We ran optB86b-vdW on a 5-layer stack of BN in Ab Ba Ac Cb Bc stacking (registry given bottom first, anions in caps) (remark: not checked against measurements) and found that its spacing between the facing atomic planes of layers 1 and 2 (from the bottom) is 3.271 Å, its spacing between the facing atomic planes of layers 2 and 3 (from the bottom) is 3.247 Å, its spacing between the facing atomic planes of layers 3 and 4 (from the bottom) is 3.251 Å and its spacing between the facing atomic planes of layers 4 and 5 (from the bottom) is 3.275 Å.